When KCuSeO6 (P312, no. 149) (external pressure of 12 GPa) is calculated with DFT (PBE), the cell parameter a is 4.837 Å, the D_calc is 4.235 g cm⁻³, the mean distance to the closest neighbouring atom is 1.872 Å and the average nearest-neighbor distance at the 6-coordinate Cu site is 1.884 Å. When antifluorite Li2Te (Fm-3m, no. 225) (+2.25% uniaxial strain parallel to [001]) is calculated with GW (G₀W₀@LDA), the calculated band-gap energy is 3.67 eV.